DFT results

At the DFT-PBEsol level, Al2B6N5P3 (P3m1) (biaxial ε_∥ = -4.5%, (0001) plane) (remark: without LO-TO splitting) shows a highest-frequency Γ mode without LO–TO splitting of 1072 1/cm.
At the HSEsol level, NiAs-type titanium monosulfide shows a DOS within ~0.2 eV of E_F of 0.336 states/eV per atom and a ⟨v_F⟩ of 3.294 10⁵ m/s.